Computed values

compound & symmetry & functional & remark & ΔH$_{mix}$ relative to InGaS$_{3}$ (R32) and InAlS$_{3}$ (R32) [meV/atom] \\
\hline
In2AlGaS6 & R3 & RPBE & doubtful: it includes the strain energy of another functional's geometry & -0.404 \\